| crystal | case | functional | remark | result |
|---|---|---|---|---|
| rutile (TiO₂) | Zn atom occupying a Ti lattice site (Zn_Ti), charge -1, spin 1/2, about Cs symmetry, nucleus: Ti with 6 O at 1.85 to 2.09 Å, 2.09 Å from the atom with the most spin | HSE06 | this charge is never the stable one | A_iso(⁴⁷Ti) 3.20 MHz; axial component of the ⁴⁷Ti hyperfine tensor, (A∥ − a_iso)/2 -0.19 MHz; nuclear quadrupole coupling constant CQ of ⁴⁷Ti -12.6 MHz; η_EFG 0.47; spin density integrated over the atom's Voronoi cell -0.023 electrons; net s-electron spin within the atom's projector augmented-wave sphere -0.001 electrons |
| tetragonal SrTiO₃ | Pt atom occupying a Ti lattice site (Pt_Ti), charge +1, spin 1/2, about C1 symmetry, nucleus: Ti with 6 O at 1.84 to 2.07 Å, 3.98 Å from the atom with the most spin | PBEsol on HSE06 geometries | hardly checked against measurements for such a metal; some of the distortion may be the host's own | A_iso(⁴⁷Ti) 0.56 MHz; axial component of the ⁴⁷Ti hyperfine tensor, (A∥ − a_iso)/2 0.02 MHz |